Simulation summary

compound, space group, theory, result
In₃PAs₂, Pmm2, MACE-MPA-0 (machine-learned potential), wavenumber of the lowest-lying optical phonon at the Brillouin zone centre (negative if imaginary) 38.70 cm-1
ZrRuN₂ (zirconium ruthenium nitride), P4/mmm, r2SCAN meta-GGA, calculated energy gap 0.00 eV